Calculated properties

According to RPBE, copper grain boundary diffusion in fcc gold at the Σ9 (221)[1-10] symmetric tilt GB (remark: the same calculation in r2SCAN missed its lab check) has a migration barrier of the Cu_Au–V_Au complex in the [1-10] direction of 0.42 eV, a migration barrier of the Cu_Au–V_Au complex in the [11-4] direction of 0.60 eV and an activation energy for migration of the Cu interstitial or interstitialcy along [1-10] of 0.41 eV.

According to transition-state theory with Eckart tunneling on r2SCAN-D4//ωB97X-D3(BJ), the addition reaction MoO<sub>2</sub>F<sub>2</sub> + H<sub>2</sub> → MoH(O)(OH)F<sub>2</sub> in the gas phase (remark: not checked against measurements; may be far slower at low pressure) has a common logarithm of the high-pressure limiting rate coefficient in cm³ molecule⁻¹ s⁻¹ at 100 °C of -31.9, a common logarithm of the high-pressure limiting rate coefficient in cm³ molecule⁻¹ s⁻¹ at 200 °C of -27.9, a common logarithm of the high-pressure limiting rate coefficient in cm³ molecule⁻¹ s⁻¹ at 300 °C of -25.2 and a common logarithm of the high-pressure limiting rate coefficient in cm³ molecule⁻¹ s⁻¹ at 400 °C of -23.2.

At the r2SCAN+rVV10 on rev-vdW-DF2 geometries level, an ordered monolayer of the amine C8H19N (R-NH2 → RNH2*, R = octyl) on bare Co(0001) (3.81 molecules per nm², 1 per cell) (remark: not checked against measurements; uncertain by about 0.2 μB) shows an adsorption-induced change in the spin magnetic moment of the ferromagnetic slab of -0.1 μB per molecule.

According to HSE06 hybrid DFT, Sc<sub>La</sub> in hexagonal lanthanum oxide (space group P-3m1) (Δμ<sub>i</sub> = 0 for all elements, relative to the elemental phases) (remark: a hybrid suits this metal reservoir poorly; not checked against measurements) has a defect formation energy with E<sub>F</sub> halfway between the VBM and CBM of 0.28 eV, an energetically most favorable charge state, Fermi level halfway between VBM and CBM of 0.00 e, a defect formation energy ΔH<sub>D</sub>,q (q = +2, E<sub>F</sub> = E<sub>V</sub>) of -1.69 eV, a defect formation energy ΔH<sub>D</sub>,q (q = 0, E<sub>F</sub> = E<sub>V</sub>) of 0.28 eV, a defect formation energy ΔH<sub>D</sub>,q (q = -1, E<sub>F</sub> = E<sub>V</sub>) of 5.18 eV and a defect formation energy ΔH<sub>D</sub>,q (q = -2, E<sub>F</sub> = E<sub>V</sub>) of 10.15 eV.

According to rev-vdW-DF2, a single S atom adsorbed on free-standing puckered GeS monolayer (remark: an unsure charge correction; such values missed their lab check) has an E(+/2+) - E<sub>VBM</sub> of -0.69 eV, an E<sub>CBM</sub> - E(+/2+) of 2.34 eV and a vacuum-aligned ε(+2/+1) of -5.84 eV.

According to r2SCAN-D4/SMD//B3LYP-D4, H<sub>3</sub>PO<sub>4</sub>-assisted hydrolysis of the Si–N bond in the SiBN cluster model Si(OH)<sub>3</sub>-NHBH<sub>2</sub> in aqueous solution (extra explicit H2O: 3, etchant: 1 mol/L, pathway: direct, no adduct) (remark: this method missed its lab check) has a Gibbs free energy of association of the separated reactants into the reactant complex at 25 °C of 14.6 kJ/mol, a transition-state free energy relative to infinitely separated reactants at 25 °C (Si–O bond forms as Si–N bond breaks) of 91.7 kJ/mol and a ΔG(separated reactants → product complex) at 25 °C of -22.9 kJ/mol.

According to r2SCAN+rVV10, the reaction Ti-O + H2O → Ti-OH + H-O of one molecule with one Ti-O bond in amorphous-phase TiO<sub>2</sub> (bond selected as typical, Ti–O distance 2.02 Å, first shell of 6 O for the attacked Ti and 3 Ti for the leaving O, Ti–O–Ti angles involving the bond 101°, 138°) (remark: not checked against measurements; a learned potential made the glass; other bonds change too; the search is unsure in glasses with a metal) has an energy of the pre-reaction complex relative to the gas-phase molecule and the bare glass of 0.92 eV.

At the detailed balance with unit sticking on RPBE//rev-vdW-DF2 level, CH<sub>3</sub>NH<sub>2</sub>(ads) on IrSi(011) (b < a < c setting) with outermost Si layer (remark: the same calculation in rev-vdW-DF2 missed its lab check on binding energies) shows a log10 of the rate constant for desorption in s⁻¹ at 200 °C of 7.9, a log10 of the rate constant for desorption in s⁻¹ at 300 °C of 9.4 and a log10 of the rate constant for desorption in s⁻¹ at 400 °C of 10.4.

At the a mean-field microkinetic model on r2SCAN+rVV10//rev-vdW-DF2 (worse than guessing on published processes) level, thermal ALD of NiSi<sub>2</sub> on Si-terminated NiSi<sub>2</sub>(111) using NiCl<sub>2</sub>, SiHCl<sub>3</sub> and H<sub>2</sub> in sequence (doses: 10 Pa for 2 s then 100 Pa for 10 s then 100 Pa for 10 s, with 5 s purges) (remark: this model missed its lab check; growth from the precursor alone may be false; some by-products' volatility is assumed; saturation is unsure, as dense layers rebuild the surface; no growth of NiSi2; that may be false, as this functional puts deposition too far uphill; not yet steady) shows a net per-cycle Ni growth at 100 °C of 0.041 atoms/nm² and a net per-cycle Si growth at 100 °C of -0.017 atoms/nm².

At the r2SCAN+rVV10 on r2SCAN geometries level, an additional indium atom in an amorphous Si-rich SiN:H matrix with 13 atomic percent hydrogen (charge +3, Fermi level at the gap centre, ⟨lowest-energy site⟩ averaged over the simulation cells) (remark: not checked against measurements; the glass is a bond-switching model) shows a formation energy in the In-rich limit (bulk In reference) of 4.36 eV and an E<sub>sol</sub> vs. isolated In atom of 1.72 eV.

According to RPBE + defect scattering theory, C substituting for Al in an off-center position in Mo<sub>3</sub>Al (space group Pm-3n) (remark: not checked against measurements; another form has nearly the same energy) has a residual resistivity increase per at.% of defects, dilute limit of 14.2 μΩ cm per at.%.

At the DD-PBE0 level, one N atom replacing one O atom in amorphous Ga-Zn oxide (Ga:Zn atomic ratio 5:1) (O site originally coordinated by three Ga at 1.81, 1.87 and 1.96 Å, Fermi level at the CBM, relative to ½N<sub>2</sub> and ½O<sub>2</sub>) (remark: a learned potential made the glass; not checked against measurements, and a related check on crystals missed; a single hole may be bound too weakly; one site in one model) shows a formation energy at charge 0 of 4.76 eV.

At the r2SCAN meta-GGA level, an In atom (bonded to 6 O; 3.82 Å from the defect) at interstitial H (charge -1; as H on metal; nearest metals In at 1.8 Å, In at 2.0 Å, In at 2.9 Å, In at 3.0 Å and Ga at 3.0 Å) in amorphous phase of In-Ga-Zn-O with 4:1:1 cation stoichiometry (remark: not checked against measurements; a learned potential made the glass; usually not the lowest form at this charge; without the cell's charged background, about 0.2 eV higher per unit of positive charge; with the core hole its sign may differ) shows an initial-state In 1s binding energy relative to the average for indium in the defect-free film of -0.36 eV and an In 1s binding energy shift in the initial-state approximation, relative to the same atom without the defect of -0.17 eV.

According to transition-state theory on r2SCAN+rVV10, the reaction Ru(tmm)(CO)3 → Ru(tmm)(CO)2* + CO (Ru(tmm)(CO)3 = tricarbonyl(trimethylenemethane)ruthenium) at a full inhibitor layer of HCOOH (bound by HCOOH + NH2* → CHO2* + NH3; 4.3 per nm²) on amorphous Si<sub>3</sub>N<sub>4</sub> surface with 4.3 NH<sub>2</sub> nm⁻² and 4.3 NH nm⁻² (cell footprint 1.16 nm², gas pressure set to 10 Pa) (remark: not checked against measurements; an unconfirmed saddle; its edge-sharing tetrahedra may be unusually reactive; one patch of a glass that a learned potential made; the slab has a lower form; with estimated vibrations) has an activation energy of the reaction from the adsorbed state, from the local Arrhenius slope at 250 °C of 1.76 eV, a log10 of the forward prefactor in s⁻¹ at 250 °C, with the adsorbed state as the initial state of 13.5, a lg(k/s⁻¹) for the reaction starting from the adsorbed state, 250 °C of -3.5, a log10(k<sub>rev</sub>/s⁻¹) at 250 °C of 6.8 and a log10 of the reactive sticking coefficient at 250 °C of -16.1.

At the optB88-vdW//rev-vdW-DF2 level, HCOO adsorbed on (0001)-oriented ruthenium after prior adsorption of 1.9 C₅H₅ groups per nm² (supercell area of 1.59 nm²) (remark: the same calculation in rev-vdW-DF2 missed its lab check on clean surfaces) shows a formation energy referenced to gas-phase H<sub>2</sub>O, CH<sub>4</sub> and H<sub>2</sub> of 0.29 eV.

At the transition-state theory on rev-vdW-DF2//r2SCAN+rVV10 level, the reaction Mo(NMe2)4 → Mo(NMe2)3* + NMe2* (Mo(NMe2)4 = tetrakis(dimethylamido)molybdenum) at a full inhibitor layer of acetylacetone (enol) (bound by Hacac → C5H7O2* + ½ H2; 2.7 per nm²) on bare W(110) (1.48 nm² cell, gas at 10 Pa) (remark: not checked against measurements; a structure isn't fully relaxed; from a constrained structure, not a true saddle; its electronic state is in doubt; the final products' energy is unknown; the inhibitors move aside, over an unknown barrier; with estimated vibrations) shows a log10(net TOF / s⁻¹) at 150 °C, without competing reactions of -68.6, a log10(net TOF / s⁻¹) at 250 °C, without competing reactions of -56.7 and a log10(net TOF / s⁻¹) at 350 °C, without competing reactions of -48.5.

At the HSE06 ΔSCF on r2SCAN geometries level, Ga on Si's site next to Sb on Si's site in zinc-blende SiGe (space group F-43m) (an ordered alloy, charge 0, atom: Sb with 4 Ge at 2.61 to 2.62 Å, part of the defect) (remark: such values missed their lab check, which had only other elements; one k-point can split like atoms by about 0.3 eV) shows a ΔE<sub>B</sub>(Sb 3d) relative to Sb_Si (q = +1) of -0.30 eV.

According to HSE06 ΔSCF on r2SCAN+rVV10 geometries, a Sn atom (in C8H25N4Sn; bonded to 4 N, and to 2 O of the surface) of reacted Sn(NMe2)4 (turned into C8H25N4Sn (with H from the slab, on Hf and O)) on hydroxyl-covered monoclinic HfO<sub>2</sub>(-111) with OH densities of 2.3 nm⁻² (terminal) and 2.3 nm⁻² (bridging) (areal coverage of 0.76 per square nanometer) (remark: its lab check passed, but had no case like this; its calibration, in a metal, may not carry over; other products may be lower) has a binding energy E<sub>b</sub> of the tin 3d5/2 level with respect to the vacuum level of the surface without adsorbates (calibrated to one measured line) of 492.14 eV.

At the r2SCAN with semicore states level, the 24 In atoms in InGaZnO<sub>4</sub> (amorphous, low density, 4.75 g/cm³) (no defects, quench #8) (remark: such values missed their lab check, which had only other elements; a learned potential made the glass) shows an overall mean magnitude of the ¹¹⁵In NMR quadrupolar coupling C_Q of 206 MHz, a mean absolute ¹¹⁵In quadrupolar coupling constant C_Q over the 5 sites coordinated by 4 O atoms of 220 MHz, a mean absolute ¹¹⁵In quadrupolar coupling constant C_Q over the 14 sites coordinated by 5 O atoms of 210 MHz and a mean absolute ¹¹⁵In quadrupolar coupling constant C_Q over the 5 sites coordinated by 6 O atoms of 179 MHz.

According to HSE06 hybrid DFT, wurtzite Al<sub>0.67</sub>Sc<sub>0.33</sub>N co-doped with Zn (4.17% of cation sites) and Si (4.17% of cation sites) (fully relaxed, single Al<sub>28</sub>Sc<sub>16</sub>Si<sub>2</sub>Zn<sub>2</sub>N<sub>48</sub> SQS) (remark: this method missed its lab check) has a calculated energy gap (counting any defect levels) of 4.23 eV.

At the r2SCAN meta-GGA level, 1/2[1-10](111) slip in beryllium telluride (space group F-43m) (on the shuffle plane) (remark: not checked against measurements) shows a γ<sub>us</sub> (normal and lateral relaxation) of 1078 mJ/m² and a u<sub>max</sub>/u<sub>slip</sub> on the γ-line, relaxed both normal to the plane and sideways of 0.5.

At the transition-state theory on PBE0-D3(BJ) level, the gas-phase reaction NiHBr → Ni + HBr (remark: not checked against measurements; the saddle lies below the separated products; a ground state's spin is unsure) shows a log10 of the high-pressure-limit rate constant in s⁻¹ at 200 °C of -6.0, a log10 of the high-pressure-limit rate constant in s⁻¹ at 300 °C of -2.4 and a log10 of the high-pressure-limit rate constant in s⁻¹ at 400 °C of 0.1.

According to PBEsol on rescaled r2SCAN geometries, a free-standing 0.65 nm diameter [100] nanowire of Al3Ti (space group I4/mmm) (D022 structure, 8 atoms per repeat, as Al6Ti2) (remark: this method missed its lab check on elements' work functions) has a work function of 4.04 eV.

At the scalar-relativistic LDA level, an isolated pair of neutral Te and Hg atoms (lowest electronic state found, head-on collision, by centre-of-mass energy) (remark: not checked against measurements) shows a distance of closest approach at 1 eV of 2.088 Å, a distance of closest approach at 3 eV of 1.972 Å, a distance of closest approach at 10 eV of 1.775 Å, a distance of closest approach at 30 eV of 1.548 Å, a distance of closest approach at 100 eV of 1.277 Å and a distance of closest approach at 300 eV of 1.033 Å.

According to rev-vdW-DF2, the reaction 2 Co(CH2CHCH2)(CO)3(g) + SiH2Cl2(g) → Co2Si(s) + C2H4(g) + 2 C2H2(g) + 6 CO(g) + H2(g) + 2 HCl(g) (remark: this method missed its lab check, putting depositions too far uphill) has an electronic energy of reaction of 9.82 eV, a ΔG<sub>rxn</sub> (200 °C, each gas at 1 bar) of 3.02 eV, a ΔG<sub>rxn</sub> (300 °C, each gas at 1 bar) of 1.77 eV and a ΔG<sub>rxn</sub> (400 °C, each gas at 1 bar) of 0.52 eV.

At the r2SCAN+rVV10 level, the reaction [C5H7O2]* + Ru(tmm)(CO)3 → [C5H7O2]Ru(tmm)(CO)2* + CO (Ru(tmm)(CO)3 = tricarbonyl(trimethylenemethane)ruthenium) at a full inhibitor layer of acetylacetone (enol) (bound by Hacac → C5H7O2* + ½ H2; 3.3 per nm²) on bare Mo(110) (1.54 nm² cell) (remark: not checked against measurements; a higher saddle may lie on the way; an unconfirmed saddle) shows a transition-state energy referenced to the reactants at infinite separation of 2.49 eV and an activation barrier relative to the adsorbed state of 3.03 eV.

At the PBE0-D3(BJ)//ωB97X-D3(BJ) level, the gas-phase dissociative ionization e⁻ + SiHMeCl → SiHMe + Cl⁺ + 2 e⁻ (remark: not checked against measurements) shows a 0 K thermochemical limit for the reaction of 16.91 eV.

According to r2SCAN meta-GGA, a Ru(0001)/a-SiO<sub>2</sub>/Ru(0001) sandwich structure with 1.1 additional oxygen atoms per square nanometre (at interface 2) (remark: one small model of the interface; the same calculation in HSE06 failed its lab check) has an electron injection barrier from the gate Fermi level into the oxide conduction band of 2.99 eV.

According to ωB97X-D3(BJ), gaseous CdO⁺ (doublet, cation of: cadmium monoxide) has a zero-point vibrational energy of 0.034 eV and a harmonic vibrational wavenumber of 553 cm⁻¹.

According to ωB97M-V without VV10//ωB97X-D3(BJ), gaseous ZrCl (name: zirconium monochloride) (remark: a ground state's spin is unsure) has a μ of 4.00 D.

At the r2SCAN meta-GGA level, Co substituting for Cu at the Σ5 (310)[001] symmetric tilt grain boundary in θ-CuAl2 (one solute atom per 0.91 nm²) (remark: not checked against measurements) shows a free-surface minus interface segregation energy per solute atom (Rice-Wang, negative = embrittling), with the most stable site on either fracture surface of 0.06 eV, a change in ideal work of separation per area, solute in its most stable free-surface site on either side of 0.01 J/m2 and a surface binding energy of the solute with respect to a substitutional site in bulk CuAl<sub>2</sub>, most stable site on either fracture surface, negative for binding of -0.03 eV.

According to ωB97X-D3(BJ), gaseous WOCl4(C2H4)⁻ (doublet, anion of: tetrachloro(ethylene)oxotungsten) has a Hirshfeld spin population ρ<sub>spin</sub> of each Cl of 0.06 and a Hirshfeld spin population on the ethylene ligand of 0.00.